DFT results

formula & case & functional & remark & Ge 4p share of the extra electron's orbital in the rearranged anion [%] & O 2p share of the extra electron's orbital in the rearranged anion [%] & root-mean-square radius of the extra electron's orbital in the rearranged anion [Å] \\
\hline
gaseous Ge(OH)(iPr-amd) & name: (N,N'-diisopropylacetamidinato)(hydroxo)germanium & ωB97M-V//ωB97X-D3(BJ) & the ion is at best metastable & 84 & 6 & 2.1 \\